Ca₂TaPt₃Si₄ (C222, no. 21) | r2SCAN | lattice constant a: 5.816 Å | lattice constant b: 5.820 Å | lattice constant c: 10.57 Å
LaBiO₃ (010) surface (P2₁/c, no. 14), 9.5 Å slab | HISS+SOC | calculated band gap: 3.87 eV